Calculated properties

| Compound | Symmetry | Case | Method | Cell volume per atom [A^3/atom] |
|---|---|---|---|---|
| C₆CrNb₂Ta₃ | P3m1 | -4.5% uniaxial strain along [1-100] | PET-OMat-S (machine-learned potential) | 10.7 |
| ordered Sn₀.₅Ge₃.₅C | I-4m2 | +1.5% uniaxial strain along [100] | DFT-r2SCAN | 19.2 |